cubic RbKPtCl6 (F-43m, #216) by HSE06@PBE → calculated band gap 3.20 eV